Simulation summary

* CuFeBr2I2 (space group P1), -1% biaxial strain in the (010) plane: PBEsol mean atomic volume 30.9 Å³/atom